Computed values

With DFT (r2SCAN), we obtain for a single interstitial Na atom in a-HfAl2O5 (charge +1, mean over cells' lowest sites) (remark: this method missed its lab check; a learned potential made the glass) a distance from Na to its nearest atom of 2.25 Å.